Computed values

r²SCAN gives an O atom (bonded to 3 Ga; to 3 Ga and 1 Zn without the defect; 3.30 Å from the defect) at an O vacancy holding two H (charge 0; as two H on metals; the missing O was bonded to 1 In, 1 Ga and 1 Zn; nearest metals Zn at 2.6 Å, In at 2.6 Å, Ga at 2.7 Å, Zn at 2.9 Å and Zn at 3.2 Å) in underdense amorphous InGaZnO<sub>4</sub> of density 5.53 g/cm³ (remark: not checked against measurements; a learned potential made the glass; with the core hole its sign may differ) an initial-state O 1s core-level binding energy shift relative to the O average in the defect-free film of -0.20 eV and an O 1s BE shift (initial state only, same atom, defective minus pristine) of -0.25 eV.
r²SCAN gives an O atom (bonded to 1 In, 1 Ga and 1 Zn; 2.94 Å from the defect) at an O vacancy holding one H (charge +1; as H on metal; the missing O was bonded to 1 Ga and 2 Zn; nearest metals Zn at 1.9 Å, Ga at 1.9 Å, Zn at 2.3 Å, Zn at 3.5 Å and In at 3.6 Å) in amorphous oxide with a metal composition of In:Ga:Zn = 1:1:4 (remark: not checked against measurements; a learned potential made the glass; without the cell's charged background, about 0.2 eV higher per unit of positive charge; with the core hole its sign may differ) an initial-state O 1s core-level binding energy shift relative to the O average in the defect-free film of -0.20 eV and an O 1s BE shift (initial state only, same atom, defective minus pristine) of 0.18 eV.
r²SCAN predicts that an O atom (bonded to 1 Ga and 2 Zn; 2.98 Å from the defect) at an O vacancy holding one H (charge +1; as H on metal; the missing O was bonded to 2 Ga and 1 Zn; nearest metals Ga at 1.8 Å, Ga at 2.1 Å, Ga at 3.2 Å, Zn at 3.4 Å and Zn at 3.4 Å) in amorphous oxide with a metal composition of In:Ga:Zn = 1:1:2 (remark: not checked against measurements; a learned potential made the glass; includes a lasting rearrangement of the glass; without the cell's charged background, about 0.2 eV higher per unit of positive charge; with the core hole its sign may differ) has an initial-state O 1s core-level binding energy shift relative to the O average in the defect-free film of -0.23 eV and an O 1s BE shift (initial state only, same atom, defective minus pristine) of 0.27 eV.
r²SCAN predicts that an O atom (of a hydroxyl; neighbours In at 2.11 Å (which has 6 O), In at 2.24 Å (6 O); H at 0.983 Å; 0.98 Å from the defect) at interstitial H (charge -1; as a hydroxyl; nearest metals In at 2.4 Å, In at 2.5 Å, Ga at 2.9 Å, Ga at 2.9 Å and In at 3.1 Å) in amorphous oxide with a metal composition of In:Ga:Zn = 4:2:3 (remark: not checked against measurements; a learned potential made the glass; it may ionize in a larger cell; metals trap two of the electrons, and in HSE06 such forms are almost never as stable as charge +1; includes a lasting rearrangement of the glass; without the cell's charged background, about 0.2 eV higher per unit of positive charge; with the core hole its sign may differ) has an initial-state O 1s core-level binding energy shift relative to the O average in the defect-free film of -0.06 eV and an O 1s BE shift (initial state only, same atom, defective minus pristine) of 0.06 eV.
r²SCAN predicts that an O atom (bonded to 4 In; 3.31 Å from the defect) at interstitial H (charge -1; as H on metal; nearest metals In at 1.9 Å, Zn at 2.0 Å, In at 2.0 Å, Ga at 3.2 Å and In at 3.5 Å) in amorphous In-Ga-Zn oxide (In:Ga:Zn = 4:1:1) (remark: not checked against measurements; a learned potential made the glass; usually not the lowest form at this charge; without the cell's charged background, about 0.2 eV higher per unit of positive charge; with the core hole its sign may differ) has an initial-state O 1s core-level binding energy shift relative to the O average in the defect-free film of -0.21 eV and an O 1s BE shift (initial state only, same atom, defective minus pristine) of 0.05 eV.
r²SCAN gives an O atom (bonded to 2 Ga and 1 Zn; 2.87 Å from the defect) at interstitial H (charge -1; as H on metal; nearest metals Ga at 1.6 Å, In at 2.5 Å, Zn at 3.3 Å, Zn at 3.3 Å and In at 3.3 Å) in amorphous oxide with a metal composition of In:Ga:Zn = 2:2:1 (remark: not checked against measurements; a learned potential made the glass; usually not the lowest form at this charge; without the cell's charged background, about 0.2 eV higher per unit of positive charge; with the core hole its sign may differ) an initial-state O 1s core-level binding energy shift relative to the O average in the defect-free film of -0.25 eV and an O 1s BE shift (initial state only, same atom, defective minus pristine) of -0.33 eV.
r²SCAN gives an O atom (bonded to 1 In and 2 Ga; 2.14 Å from the defect) at an O vacancy (charge +2; the missing O was bonded to 3 Ga; nearest metals Ga at 2.0 Å, Ga at 2.1 Å, Ga at 2.5 Å, In at 3.0 Å and Ga at 3.3 Å) in In-Ga-O in the amorphous phase (In:Ga at. ratio 1:5) (remark: not checked against measurements; a learned potential made the glass; without the cell's charged background, about 0.2 eV higher per unit of positive charge; with the core hole its sign may differ) an initial-state O 1s core-level binding energy shift relative to the O average in the defect-free film of 0.40 eV and an O 1s BE shift (initial state only, same atom, defective minus pristine) of 0.38 eV.
r²SCAN predicts that an O atom (bonded to 4 In; 3.59 Å from the defect) at interstitial H (charge -1; as a hydroxyl; nearest metals Zn at 2.3 Å, Zn at 2.4 Å, In at 2.5 Å, In at 2.7 Å and In at 3.3 Å) in amorphous In-Ga-Zn oxide (In:Ga:Zn = 2:1:2) (remark: not checked against measurements; a learned potential made the glass; metals trap two of the electrons, and in HSE06 such forms are almost never as stable as charge +1; includes a lasting rearrangement of the glass; without the cell's charged background, about 0.2 eV higher per unit of positive charge; with the core hole its sign may differ) has an initial-state O 1s core-level binding energy shift relative to the O average in the defect-free film of -0.14 eV and an O 1s BE shift (initial state only, same atom, defective minus pristine) of -0.49 eV.
r²SCAN predicts that an O atom (neighbours In at 2.13 Å (which has 5 O), In at 2.16 Å (5 O), Ga at 2.20 Å (5 O), In at 2.33 Å (5 O); 2.44 Å from the defect) at an O vacancy (charge +2; the missing O was bonded to 4 In; nearest metals In at 2.1 Å, In at 2.5 Å, In at 2.6 Å, In at 2.7 Å and Zn at 3.6 Å) in amorphous oxide with a metal composition of In:Ga:Zn = 2:1:1 (remark: not checked against measurements; a learned potential made the glass; without the cell's charged background, about 0.2 eV higher per unit of positive charge; with the core hole its sign may differ) has an initial-state O 1s core-level binding energy shift relative to the O average in the defect-free film of 0.51 eV and an O 1s BE shift (initial state only, same atom, defective minus pristine) of 0.55 eV.
r²SCAN gives an O atom (bonded to 1 In, 1 Ga and 1 Zn; to 1 In, 1 Ga and 2 Zn without the defect; 2.54 Å from the defect) at an O vacancy (charge 0; the missing O was bonded to 1 In, 1 Ga and 2 Zn; nearest metals Ga at 1.4 Å, Zn at 1.4 Å, In at 2.5 Å, Zn at 2.7 Å and Zn at 3.4 Å) in amorphous In-Ga-Zn oxide (In:Ga:Zn = 1:3:2) (remark: not checked against measurements; a learned potential made the glass; with the core hole its sign may differ) an initial-state O 1s core-level binding energy shift relative to the O average in the defect-free film of 0.04 eV and an O 1s BE shift (initial state only, same atom, defective minus pristine) of 0.08 eV.
r²SCAN gives an O atom (bonded to 4 Zn; 3.16 Å from the defect) at interstitial H (charge -1; as H on metal; nearest metals In at 1.8 Å, Zn at 2.3 Å, Zn at 2.7 Å, Zn at 2.9 Å and Zn at 3.0 Å) in amorphous In-Zn oxide (In:Zn = 1:1) (remark: not checked against measurements; a learned potential made the glass; usually not the lowest form at this charge; includes a lasting rearrangement of the glass; without the cell's charged background, about 0.2 eV higher per unit of positive charge; with the core hole its sign may differ) an initial-state O 1s core-level binding energy shift relative to the O average in the defect-free film of 0.30 eV and an O 1s BE shift (initial state only, same atom, defective minus pristine) of 0.07 eV.